First-principles data

With r2SCAN with independent particles and r2SCAN's gap, we obtain for ScF3 (Pm-3m) (on the r2SCAN structure) a high-frequency dielectric constant ε$_{∞}$ of 2.15.
With HSE06, we obtain for CsCl-type CsI (Pm-3m, #221) (cell and ions relaxed in r2SCAN+rVV10) (remark: on the structure from r²SCAN+rVV10) a high-frequency dielectric constant ε$_{∞}$ of 3.19. Measurements on it find an electronic permittivity of 3.09 (298 K).
With HSE06, we obtain for rutile SnO2 (P42/mnm) a high-frequency dielectric constant ε$_{∞}$ of 3.89. As measured, it has an electronic permittivity of 3.92 (rutile, low temperature).
Calculations on MgGa$_{2}$S$_{4}$ (C2/c, #15) with HSE06 yield a high-frequency dielectric constant ε$_{∞}$ of 4.96.
Calculations on BaTi$_{5}$O$_{11}$ (P2$_{1}$/c, #14) with B3LYP yield a high-frequency dielectric constant ε$_{∞}$ of 4.95.
Calculations on bismutocolumbite (BiNbO$_{4}$) with PBE yield a high-frequency dielectric constant ε$_{∞}$ of 5.90.
Calculations on chalcopyrite AgInTe$_{2}$ (cell and ions relaxed in r2SCAN+rVV10) with r2SCAN+rVV10 with independent particles and HSE06's gap yield a high-frequency dielectric constant ε$_{∞}$ of 9.04. Measurements on it find an electronic permittivity of 6.48 (300 K, E perpendicular to [111]).
Calculations on CaTa4O11 (P6322) with PBE0 yield a high-frequency dielectric constant ε$_{∞}$ of 4.34.
Calculations on Ca3Ga3TaSi2O14 (P321) with LDA yield a high-frequency dielectric constant ε$_{∞}$ of 3.56.
With revPBE+D3, we obtain for orthorhombic CuGeO$_{3}$ (Pmma, #51) a high-frequency dielectric constant ε$_{∞}$ of 5.61. Experiment gives it an electronic permittivity of 3 (along y).
Calculations on B1 RbF with B3LYP yield a high-frequency dielectric constant ε$_{∞}$ of 1.96. Experimentally, RbF (Fm-3m) has an electronic permittivity of 1.93 (NaCl structure, 290 K).
With r2SCAN with independent particles and HSE06's gap, we obtain for chalcopyrite CuGaS$_{2}$ (using the r²SCAN-relaxed structure) a high-frequency dielectric constant ε$_{∞}$ of 6.63. As measured, it has an electronic permittivity of 6.15 (298 K).
Calculations on Al$_{2}$Mo$_{3}$O$_{12}$ (P2$_{1}$/c, #14) with revPBE+D3 (remark: D3 may have made this false) yield a high-frequency dielectric constant ε$_{∞}$ of 3.28.
Calculations on rock-salt NaCl (Fm-3m, #225) with HSE06 yield a high-frequency dielectric constant ε$_{∞}$ of 2.38. As measured, it has an electronic permittivity of 2.25 (table mostly at 300 K).
With HSE06+D3, we obtain for scheelite-type SrMoO$_{4}$ (I4$_{1}$/a, #88) a high-frequency dielectric constant ε$_{∞}$ of 3.35.
With PBE+D3, we obtain for LiZnPO$_{4}$ (Cc, #9) a high-frequency dielectric constant ε$_{∞}$ of 2.71.
With LDA, we obtain for cubic double perovskite Ba$_{2}$ZnWO$_{6}$ a high-frequency dielectric constant ε$_{∞}$ of 5.02.
With revPBE+D3, we obtain for YVO4 (I41/amd) a high-frequency dielectric constant ε$_{∞}$ of 4.22.
With revPBE, we obtain for zinc-blende ZnSe (F-43m) a high-frequency dielectric constant ε$_{∞}$ of 7.24. As measured, it has an electronic permittivity of 5.9 (cubic).
Calculations on SrGeO3 (Pm-3m) with r2SCAN+D3 yield a high-frequency dielectric constant ε$_{∞}$ of 4.23.
Calculations on 1:2 ordered perovskite Ba$_{3}$MgNb$_{2}$O$_{9}$ with revPBE yield a high-frequency dielectric constant ε$_{∞}$ of 4.79.
With LDA, we obtain for ZnAl$_{2}$O$_{4}$ spinel a high-frequency dielectric constant ε$_{∞}$ of 3.43.
With PBE+D3, we obtain for zinc-blende BAs a high-frequency dielectric constant ε$_{∞}$ of 9.74.
With r2SCAN, we obtain for 1T-ZrS$_{2}$ (r2SCAN-D4 optimized structure) a high-frequency dielectric constant ε$_{∞}$ of 7.89. Experiment gives it an electronic permittivity of 9.23 (in the basal plane, infrared reflectivity).
Calculations on orthorhombic Sb2Se3 (Pnma) (on the r2SCAN+rVV10 structure) with r2SCAN with spin-orbit coupling (remark: by independent particles and with the shift to HSE06's gap) yield a high-frequency dielectric constant ε$_{∞}$ of 15.3. In experiments on it, the electronic permittivity is 13.7 (in the basal plane).
Calculations on rock-salt SrSe (Fm-3m) with PBEsol yield a high-frequency dielectric constant ε$_{∞}$ of 5.39. Measurements on it find an electronic permittivity of 4.8 (rock-salt).
Calculations on NdAlO3 (R-3c) with LDA yield a high-frequency dielectric constant ε$_{∞}$ of 4.59.
With PBEsol, we obtain for CaWO$_{4}$ (I4$_{1}$/a, #88) a high-frequency dielectric constant ε$_{∞}$ of 3.93. Experimentally, CaWO4 (I41/a) has an electronic permittivity of 3.75 (scheelite, along c).
With r2SCAN, we obtain for scheelite-type PbWO$_{4}$ (cell and ions relaxed in r2SCAN+rVV10) a high-frequency dielectric constant ε$_{∞}$ of 4.66. Measurements on PbWO4 (I41/a) find an electronic permittivity of 4.3 (single crystal, in the basal plane, 293 K, infrared reflectivity oscillator fit).
Calculations on cubic perovskite LiBaF$_{3}$ with revPBE yield a high-frequency dielectric constant ε$_{∞}$ of 2.53.
With revPBE, we obtain for LiNb$_{3}$O$_{8}$ (P2$_{1}$/c, #14) a high-frequency dielectric constant ε$_{∞}$ of 5.35.
Calculations on SmScO$_{3}$ (Pnma, #62) with RPBE yield a high-frequency dielectric constant ε$_{∞}$ of 4.79.